{"formula": "Sb-on-Ge defect in atomic layer 3 (site 1, next to 4 Ge atoms) of the Ge/amorphous Ti0.50Ge0.50 junction, sample 2", "xc": "HSE06 + SOC", "segregation energy relative to the bulk [eV]": -0.64, "ΔΦBn [eV]": -0.351}
{"formula": "Sb dopant occupying Si site 1 in layer 4 of an amorphous Ni0.50(Si,Ge)0.50 contact to Si0.5Ge0.5 (1 Ge and 3 Si nearest neighbors, sample 4)", "xc": "DFT (r2SCAN)", "ΔV (doped − undoped) [Å³]": 9.49, "energy left over after taking out the dopant atom [eV]": 0.00089, "absolute residual volume change after dopant removal [Å³]": 0.085}
{"formula": "helium diffusion via the O–Si⁴⁺–O path around site 20 (∠Si–O–Si = 137° and 133°) in Si(110)/SiO2 interface model C", "xc": "hybrid DFT (HSE06)", "E_f (relative to the atom in c-Si) [eV]": -1.24}
{"formula": "O-Si⁴⁺-O pathway for silicon migration at a rough Si(001)/SiO2 boundary strained by +0.3% (around site 8, θ(Si-O-Si) = 128° and 133°)", "xc": "r2SCAN (VASP, on a learned potential's structure)", "E_f (relative to the atom in c-Si) [eV]": 2.64}
{"formula": "pathway for AlBr insertion into the H3Si-OH bond", "xc": "CCSD(T) at the basis limit", "insertion barrier relative to separated reactants [kJ mol⁻¹]": 41.28, "ΔrE [kJ mol⁻¹]": -122.91}
{"formula": "wide sample 6 of the C-doped a-Ti0.50(Si,Ge)0.50/Si0.5Ge0.5 contact stack (dopant on Ge site 24 of the film, coordination shell of 7 Ti)", "xc": "a tunnelling model on HSE06 + SOC", "log10(contact resistivity in ohm-cm²)": -8.67}
{"formula": "(10-14) grain boundary in ruthenium with carbon occupying interstitial position 1", "xc": "r2SCAN (our DFT code, on a learned potential's structure, mesh ang: 28, transmission mesh ang: 130)", "area-specific resistance [fΩ m²]": 0.667}
{"formula": "substitutional B on Si site 1 of plane 3, with 4 Si nearest neighbors, in wide sample 1 of an amorphous Ti0.50Si0.50 contact to Si", "xc": "HSE06 (VASP, unrelaxed, spin: True)", "segregation energy relative to the bulk [eV]": -1.20, "ΔΦBn [eV]": 0.199}
{"formula": "oxygen on Pt_ML/Ag/Pd(111)", "xc": "BEEF-vdW (VASP, free layers: 2, k points: 12, layers: 4, spin orbit: False)", "ΔE_ads(O, θ = 1/4 ML) [eV]": -0.90, "frequency of the oxygen vibration normal to the surface at 1/4 ML coverage [cm-1]": 441}
{"formula": "oxygen on the (111) face of palladium after a 30-langmuir dose of O2 at 200 K", "xc": "the mean of r2SCAN and BEEF-vdW", "differential E_ads(O) at final coverage [eV]": -1.39, "mean adsorption energy of oxygen [eV]": -1.38}
{"formula": "O hopping along Sn(for Si¹⁺)-Se(for O)-Ge(for Si⁴⁺) at a Si(111)/SiO2 interface, model C (across 20: Si-O-Si 135°)", "xc": "hybrid DFT (HSE06)", "remark": "the structure didn't stay intact", "migration barrier height ΔEm [eV]": 0.8}
{"formula": "2-fold supercell of the Mo Σ13(510) CSL boundary with a compressed-site monovacancy", "xc": "DFT (r2SCAN)", "GB excess volume [Å]": 0.337, "area-specific resistance [fΩ m²]": 0.75}
{"formula": "Sn-on-Si defect in atomic layer 3 (site 1, next to 4 Si atoms) of the Si/amorphous Mo0.33Si0.67 junction, sample 3", "xc": "r2SCAN (VASP, relaxed)", "segregation energy relative to the bulk [eV]": 0.15, "ΔΦBn [eV]": -0.09, "ΔV (doped − undoped) [Å³]": 5.97}
{"formula": "phosphorus diffusion via O-Si⁴⁺-O around site 100 in amorphous SiO2 model A (Si-O-Si bond angles of 144° and 140°)", "xc": "hybrid DFT (HSE06)", "E_f (relative to the atom in c-Si) [eV]": 3.84}
{"formula": "B hopping along Si³⁺-Si³⁺-O at a Si(001)/SiO2 interface, model B (entry 2: Si-Si 2.26 Å, Si-O-Si 125°)", "xc": "HSE06 (VASP, on relaxed structures, arrangements: 3)", "E_f (relative to the atom in c-Si) [eV]": 4.13}
{"formula": "Sn for Si in plane 3 (site 3, with 4 Si as neighbours) at a contact of amorphous Ni0.50Si0.50 on Si, sample 4", "xc": "DFT (r2SCAN)", "ΔV (doped − undoped) [Å³]": 7.47, "energy left over after taking out the dopant atom [eV]": 0.0014, "absolute residual volume change after dopant removal [Å³]": 0.25}
{"formula": "As for Si in the film (site 8, with 7 Ti and 1 Si as neighbours) at a contact of amorphous Ti0.50Si0.50 on Si, sample 1", "xc": "r2SCAN (VASP, relaxed, cells: 2)", "segregation energy relative to the bulk [eV]": -1.17, "ΔΦBn [eV]": 0.005, "ΔV (doped − undoped) [Å³]": 2.37}
{"formula": "adsorbed oxygen on a single-layer Tc skin on Os(0001)", "xc": "r2SCAN (VASP, cutoff ev: 650, free layers: 2, k points: 12, layers: 4, spin orbit: False)", "ΔE_ads(O, θ = 1/4 ML) [eV]": -3.90, "frequency of the oxygen vibration normal to the surface at 1/4 ML coverage [cm-1]": 525}
{"formula": "As-on-Ge defect in atomic layer 1 (site 2, next to 2 Ge and 2 Si atoms) of the Si0.5Ge0.5/amorphous Ti0.50(Si,Ge)0.50 junction, sample 7", "xc": "HSE06 + SOC", "segregation energy relative to the bulk [eV]": -0.7, "ΔΦBn [eV]": -0.486}
{"formula": "(10-12) ruthenium grain boundary decorated with an interstitial S atom in void 1 and a substitutional O atom on the dilated lattice site", "xc": "DFT (r2SCAN)", "GB excess volume [Å]": 1.56, "area-specific resistance [fΩ m²]": 1.239}
{"formula": "Σ = 7 (123) boundary in Rh with O inserted into interstice 2", "xc": "HSE06 (our DFT code, on a learned potential's structure, mesh ang: 24)", "ΔE_seg per defect [eV]": -0.48}
{"formula": "S for Si in plane 4 (site 2, with 2 Ge and 2 Si as neighbours) at a contact of amorphous Ti0.50(Si,Ge)0.50 on Si0.5Ge0.5, sample 13", "xc": "DFT (r2SCAN)", "ΔV (doped − undoped) [Å³]": 5.22, "energy left over after taking out the dopant atom [eV]": 0.00033, "absolute residual volume change after dopant removal [Å³]": 0.016}
{"formula": "In-on-Si defect in atomic layer 2 (site 1, next to 4 Si atoms) of the Si/amorphous Ti0.33Si0.67 junction, sample 2", "xc": "DFT (r2SCAN)", "ΔV (doped − undoped) [Å³]": 9.03, "energy left over after taking out the dopant atom [eV]": 0.00024, "absolute residual volume change after dopant removal [Å³]": 0.40}
{"formula": "oxygen on two atomic layers of iridium supported on the (111) face of rhodium (strain -3.7%)", "xc": "the mean of r2SCAN and BEEF-vdW", "ΔE_ads(O, θ = 1/4 ML) [eV]": -1.39, "energy of adsorption of additional oxygen from 1/4 up to 1/2 monolayer coverage [eV]": -1.04, "work function change at 1/4 ML [eV]": 0.46, "frequency of the oxygen vibration normal to the surface at 1/4 ML coverage [cm-1]": 530, "layer inversion energy for the two outermost layers under adsorbed oxygen [eV per atom]": 0.00}